DFT results

KRbMn2O3 [No. 166], external pressure of 3 GPa; PBE; density of states within about 0.2 eV of the Fermi level 0.482 states/eV per atom; spin polarisation near the Fermi level -6.53 %